formula; space group; system; functional; remark; formation energy E_f [eV]
Hf3ZrRu4; Pmmm; neutral Zr-on-Ru antisite (next to 4 Hf and 4 Zr), 32-atom cell, from the pure elements; hybrid DFT (HSE06); doubtful: it includes the strain energy of another functional's geometry; 3.97